C19H12ClF3O3 (P-1)
functional: r2SCAN with spin–orbit coupling
electronic band gap at the r2SCAN+SOC level: 2.21 eV

SrGa$_2$I$_4$ (C2/m)
functional: r2SCAN with spin–orbit coupling
electronic band gap at the r2SCAN+SOC level: 2.60 eV

ordered W$_{0.5}$Mo$_{0.5}$Te$_2$ (Cmm2)
functional: r2SCAN with spin–orbit coupling
electronic band gap at the r2SCAN+SOC level: 0.86 eV

K3Na2AuP2 (P63/mmc)
functional: r2SCAN with spin–orbit coupling
electronic band gap at the r2SCAN+SOC level: 0.93 eV